{"compound": "monoclinic SrPTe3", "space_group": "P21/c", "system": "Se_P defect, in the growth that favours it most", "method": "r2SCAN+rVV10 with HSE06 band edges", "remark": "further charges may be stable", "formation energy with Fermi level at valence band top (charge +1) [eV]": 0.92, "formation energy with Fermi level at valence band top (charge 0) [eV]": 2.09, "formation energy with Fermi level at valence band top (charge -1) [eV]": 3.13, "formation energy with Fermi level at valence band top (charge -2) [eV]": 4.93, "formation energy with Fermi level at valence band top (charge -3) [eV]": 6.63}
{"compound": "α-BiAsO4", "system": "F_O defect, site 4e at 0.16 0.5 0.24, in the growth that favours it most", "method": "r2SCAN with HSE06 band edges", "formation energy with Fermi level at valence band top (charge +1) [eV]": -1.81, "formation energy with Fermi level at valence band top (charge 0) [eV]": 1.49, "formation energy with Fermi level at valence band top (charge -1) [eV]": 3.58}